Crystal & Symmetry & Functional & Result \\
\hline
trigonal FeO6SbZr & P312 & r2SCAN+U & electron DOS mass m_de 5.4 m0; N_C (300 K) 3.1e+20 cm⁻³; gap to the next-higher conduction band in the same spin channel 0.23 eV; m_h* 3.8 m0; DOS effective mass m*_DOS (holes) 5.0 m0; effective density of states in the valence band at 300 K 2.8e+20 cm⁻³ \\
trigonal silver gallium chromium oxide AgGaCr2O8 & P-3 & r2SCAN & electric field gradient V_zz at Cr -0.143 ×10²¹ V/m²; EFG asymmetry (Cr) 0.00; magnitude of the Cr quadrupole coupling constant 0.518 MHz; highest nuclear quadrupole resonance frequency of chromium 0.259 MHz \\
TiMnCo2Pt2Al2 & P-4m2 & r2SCAN & DOS at the Fermi level (SOC included) 0.26 per eV per atom; cohesive energy E_c including the spin-orbit interaction 5.11 eV atom⁻¹ \\
monoclinic calcium niobium tungsten oxide Ca2NbWO6 & P21/c & r2SCAN+U shifted to the HSE06 gap & n_∞ 2.59; high-frequency relative permittivity 6.69; real part of the complex refractive index at 589 nm 1.89; long-wavelength Δn 0.052; birefringence Δn at 589 nm 0.134; photon energy at which the direct absorption coefficient reaches 1 μm⁻¹ 1.60 eV \\
orthorhombic Ag2AsF5O & Imm2 & r2SCAN & electron band mass 0.55 m0 \\
Ti6Ir2In & C2/m & r2SCAN & distance between the nearest titanium and iridium atoms 2.62 Å; distance between the nearest titanium and indium atoms 2.83 Å \\
tetragonal yttrium silver oxide Y2AgO4 & I4/mmm & r2SCAN & 400–700 nm absorption cross section per volume of a sphere in water in the small-particle limit 3.4 μm²/μm³; 700–1350 nm absorption cross section per volume of a sphere in water in the small-particle limit 33 μm²/μm³ \\
orthorhombic Sr(ClO4)2·9H2O & Cmcm & r2SCAN+rVV10 & distance to the convex hull 16 meV/atom; energy of cohesion 3.50 eV atom⁻¹; ρ_calc 2.19 g/cm3 \\
tetragonal yttrium cobalt carbide YCoC & P42/mmc & r2SCAN & max. atomic-sphere spin moment m_s 1.34 Bohr magnetons; min E(other magnetic orders) − min E(altermagnetic orders) -145 meV per magnetic atom \\
SnS2 & R-3m & r2SCAN+rVV10 & mean Bader effective charge Q_B of Sn 1.69 e; mean Bader effective charge Q_B of S -0.85 e \\
hexagonal intermetallic YCuSn & P63mc & r2SCAN & electric field gradient V_zz at Sn 7.59 ×10²¹ V/m²; EFG asymmetry (Sn) 0.00 \\
rhombohedral scandium hafnium arsenide Sc5Hf3As8 & R-3m & r2SCAN & computed E_g^SOC 0.00 eV \\
MnIrBr6 & P-31m & r2SCAN+U+rVV10 & product of resistivity and electron mean free path along the least favourable axis 90.6 ×10⁻¹⁶ Ω m²; spin polarization P of the electric current 100 % \\
rhombohedral intermetallic LaYPd4Sn2 & R-3m & r2SCAN & orbital-resolved DOS at E_F for La 5d (eV⁻¹ per La atom) 0.80; orbital-resolved DOS at E_F for La 4f (eV⁻¹ per La atom) 0.066; orbital-resolved DOS at E_F for Y 4d (eV⁻¹ per Y atom) 0.53; orbital-resolved DOS at E_F for Pd 4d (eV⁻¹ per Pd atom) 0.28; orbital-resolved DOS at E_F for Sn 5s (eV⁻¹ per Sn atom) 0.025; orbital-resolved DOS at E_F for Sn 5p (eV⁻¹ per Sn atom) 0.66 \\
orthorhombic intermetallic Sr3Au4 & Immm & r2SCAN & mean Bader effective charge Q_B of Sr 1.41 e; mean Bader effective charge Q_B of Au -1.06 e \\
rhombohedral barium iron rhodium oxide Ba3FeRhO6 & R-3c & r2SCAN+U & distance to the convex hull 0.0 meV/atom; ρ_calc 6.69 g/cm3 \\
GdPd2Si & Pnma & r2SCAN & distance between the nearest palladium and silicon atoms 2.49 Å; distance between the nearest gadolinium and palladium atoms 2.97 Å \\
monoclinic BiLa4Sb2Se & P2/m & r2SCAN+rVV10 & interband contribution to ε_2 at 3 eV 9.7; interband contribution to ε_2 at 5 eV 8.8 \\
tetragonal Bi2IO4Y & P4/mmm & r2SCAN & electric field gradient V_zz at O 6.56 ×10²¹ V/m²; EFG asymmetry (O) 0.81; magnitude of the O quadrupole coupling constant 4.06 MHz; highest nuclear quadrupole resonance frequency of oxygen 1.11 MHz; electric field gradient V_zz at I 13.9 ×10²¹ V/m²; EFG asymmetry (I) 0.00 \\
triclinic C10H14Cl2CoN2O2 & P-1 & r2SCAN+rVV10 & distance to the convex hull 167 meV/atom; energy of cohesion 4.61 eV atom⁻¹; ρ_calc 1.81 g/cm3 \\
C8H8BrNO4S & P-1 & r2SCAN+rVV10 shifted to the HSE06 gap & photon energy at which the direct absorption coefficient reaches 1 μm⁻¹ 4.81 eV; computed offset of the absorption onset above the band gap 0.13 eV; photon energy at which the direct absorption coefficient reaches 10 μm⁻¹ 4.83 eV; direct contribution to the absorption coefficient at 589 nm 0.00 per μm; ideal solar cell efficiency for a 0.5 μm thick absorber with direct absorption only 0.0 % \\
rhombohedral lithium dysprosium sulfide LiDyS2 & R-3m & r2SCAN & stiffness coefficient c11 122 GPa; stiffness coefficient c12 33.1 GPa; stiffness coefficient c13 22.7 GPa; stiffness coefficient c33 78.9 GPa; stiffness coefficient c44 21.6 GPa; stiffness coefficient c14 -6.1 GPa \\
fülöppite (Pb3S15Sb8) & - & r2SCAN+rVV10 & mean Pb Bader volume 25.1 Å3; mean Sb Bader volume 23.0 Å3; mean S Bader volume 27.7 Å3 \\
rhombohedral Lu2O12S3 & R-3c & HSE06 & computed direct gap E_g^dir 7.79 eV; computed E_g^SOC 7.79 eV \\
tetragonal yttrium ruthenium rhodium germanide YRuRhGe2 & I-4m2 & r2SCAN & electric field gradient V_zz at Y -6.24 ×10²¹ V/m²; EFG asymmetry (Y) 0.00; electric field gradient V_zz at Rh 1.92 ×10²¹ V/m²; EFG asymmetry (Rh) 0.00; electric field gradient V_zz at Ge 5.06 ×10²¹ V/m²; EFG asymmetry (Ge) 0.75 \\
C12H14O4S3 & P-1 & r2SCAN+rVV10 & S 3p PDOS per atom integrated over occupied states 2.4; occupied S 3p band center relative to the valence band maximum -5.36 eV \\
LaPt3Si & I4mm & r2SCAN & absorptive part ε_2 of the interband dielectric function averaged from 800 to 2500 nm 37 \\
tetragonal lanthanum iridium germanide LaIrGe & I41md & r2SCAN & wavelength of the dip in reflectivity 740 nm; dip reflectance 47 % \\
BaAgZnSb2 & I-4m2 & r2SCAN+rVV10 & real part of the dielectric function at 633 nm 6.9; imaginary part of the dielectric constant at a wavelength of 633 nm 11 \\
tetragonal lanthanum rhodium copper arsenide La2RhCu3As4 & P-4m2 & r2SCAN & lightness in the CIE L*a*b* color space 76; CIELAB a* -1; yellowness (b*) 4; metric chroma C*_ab 4 \\
triclinic Br2F5 & P-1 & r2SCAN+rVV10 & average volume per atom 16.8 A^3/atom \\
tetragonal intermetallic Hf2CuIn & P4/mmm & r2SCAN & mean Hf Bader volume 16.9 Å3; mean Cu Bader volume 17.9 Å3; mean In Bader volume 24.0 Å3 \\